Simulation summary

EAM (force field) run on CoAgCu₂ [C2/m], +3% biaxial strain in the (001) plane, other dimensions held finished: strain energy Es = 19.45 meV/atom, mean in-plane stress (negative in compression) = 7.389 GPa
MACE-MPA-0 (machine-learned potential) run on Ta₁₀Ge₃Si₃ [Fmm2], +1.6% uniaxial strain along [100] finished: strain energy Es = 3.940 meV/atom, uniaxial normal stress (compression negative) = 4.829 GPa
r2SCAN+D3(BJ) run on Ga₄TeSe₃ [P2/m], +1.5% biaxial strain in the (001) plane finished: strain energy Es = 3.945 meV/atom, mean in-plane stress (negative in compression) = 1.644 GPa
PET-MAD-S 1.6 (machine-learned potential) run on hexagonal zinc monoselenide, +3% biaxial strain in the (0001) plane finished: strain energy Es = 15.09 meV/atom, mean in-plane stress (negative in compression) = 3.413 GPa